First-principles data

HSE06 run on Cs2RbTl3I6 [C2/m] finished: mean bond length between the Cs site and its 6 nearest neighbours = 3.838 Å